First-principles data

Sr5Rh2Sb (space group I4/mcm) by DFT-r2SCAN => ρλ along the worst axis 57.6 ×10⁻¹⁶ Ω m², current spin polarisation P -4 %
Ir₃La₂Ge₅ (space group Ibam, no. 72) by DFT-r2SCAN => ⟨V_Bader⟩(La) 20.4 Å3, ⟨V_Bader⟩(Ir) 22.2 Å3, ⟨V_Bader⟩(Ge) 16.4 Å3